Crystal	Space group	System	Functional	Remark	Result
RbLiSiF6	P312	neutral F interstitial, 27-atom cell	v2-sregTM	-	cell spin magnetic moment 1 Bohr magnetons; largest on-site spin moment 0.698 Bohr magnetons
Nb₂WCN₂(112̄0) surface	P6̄m2	4.4 Å film	hybrid DFT (HSE06)	-	E_vac − EF 4.19 eV
Hf₂NbC₃	I4/mmm	neutral Nb on the Hf site, 30-atom cell	DFT (LDA)	-	DOS near EF (about ±0.4 eV) 0.268 states/eV per atom
ZrAu₂	-	thin (100)-oriented layer, about 7 Å thick	BLYP	-	theoretical E_gap 0.00 eV
CdSnGe₂O₆(001) surface	C2/c	10.5 Å film	DFT-PBEsol	-	VBM depth below vacuum 5.68 eV
Fr2BiF6	-	(10-11) film, about 8 Å thick (on the ordered crystal's own axes)	DFT-PBEsol	-	theoretical E_gap 0.00 eV
BiNiF₆	R3̄	Mn substituting for Ni, 1 in 4	r²SCAN+rVV10	doubtful	cell spin magnetic moment 8.325 Bohr magnetons
V3Mn	Pm-3n	neutral V vacancy, 32-atom cell	DFT-PBEsol	-	DOS near EF (about ±0.4 eV) 1.099 states/eV per atom